We ran DFT (r2SCAN) on Ti4C (space group C2/m, monoclinic) and found that its density is 4.48 g/cm^3, its decomposition energy ΔE_d (compound minus competing phases) is 81 meV atom⁻¹, its crystal binding energy relative to isolated atoms is 5.64 eV/atom and its total density of states (TDOS) at E_F is 0.89 per eV per atom.
When LuVRu4Sn2 (space group P4/mmm, tetragonal) is calculated with DFT (r2SCAN), the density is 11.30 g/cm^3, the decomposition energy ΔE_d (compound minus competing phases) is -48 meV atom⁻¹, the crystal binding energy relative to isolated atoms is 5.52 eV/atom and the total density of states (TDOS) at E_F is 0.07 per eV per atom.